First-principles data

crystal; space group; functional; result
Ga₂AlB₂N₅; R3m; PBEsol; ΔHf -0.71 eV/atom
Ti₅Ru; Cmmm; LDA; electronic density of states near the Fermi level (within about 0.2 eV) 1.286 states/eV per atom
Mg₃Zn₃Se₅Te; P3m1; HSE06; ΔHf -1.08 eV/atom
ZrGaAl₂; I4/mmm; SCAN; "electronic density of states near the Fermi level (within about 0.2 eV) 0.295 states/eV per atom; average electron speed at the Fermi level 7.099 10⁵ m/s"